r²SCAN run on NiZr (I4/mmm) finished: theoretical band-gap energy = 0.00 eV; vs measured: NiZr (CrB type, Cmcm): band gap 0 eV (a metal, no gap)
TASK run on Al2InSb3 (Cmc2_1) finished: theoretical band-gap energy = 1.63 eV